amorphous H50Si50 at 1.932 g/cm³ by r²SCAN with HSE06's shift (remark: a learned potential made the glass; this method failed a lab check: refractive index) => optical constant n at 633 nm 3.059
amorphous Zn59Sn41 oxide by r²SCAN with HSE06's shift (remark: a learned potential made the glass) => optical constant n at 633 nm 2.075
a-In₃₅.₈Si₃.₅O₆₀.₇ by r²SCAN with HSE06's shift (remark: a learned potential made the glass) => optical constant n at 633 nm 2.093
a-SiC₀.₀₉₉ (2.411 g/cm3) by r²SCAN with HSE06's shift (remark: a learned potential made the glass; this method failed a lab check: refractive index) => optical constant n at 633 nm 4.388
a-Sn₁₄.₉Zn₁₁.₅In₆.₁Ge₅.₇O₆₁.₈ by r²SCAN with HSE06's shift (remark: a learned potential made the glass) => optical constant n at 633 nm 2.024
a-In₂₉.₄Hf₈.₈O₆₁.₈ by r²SCAN with HSE06's shift (remark: a learned potential made the glass) => optical constant n at 633 nm 2.101
amorphous Zn49In38Ge13 oxide by r²SCAN with HSE06's shift (remark: a learned potential made the glass) => optical constant n at 633 nm 2.063
amorphous In77Zn23 oxide by r²SCAN with HSE06's shift (remark: a learned potential made the glass) => optical constant n at 633 nm 2.155
a-SiN:H (69 at.% Si, 16 at.% N and 15 at.% H, 2.211 g/cm3) by r²SCAN with HSE06's shift (remark: a learned potential made the glass; this method failed a lab check: refractive index) => optical constant n at 633 nm 3.594
a-Sn₁₅.₅Zn₁₀.₈In₁₀.₄Ge₁.₉O₆₁.₃ by r²SCAN with HSE06's shift (remark: a learned potential made the glass) => optical constant n at 633 nm 2.078
amorphous Zn53Sn28Ga19 oxide by r²SCAN with HSE06's shift (remark: a learned potential made the glass) => optical constant n at 633 nm 2.016
amorphous In51Sn32Ga17 oxide by r²SCAN with HSE06's shift (remark: a learned potential made the glass) => optical constant n at 633 nm 2.071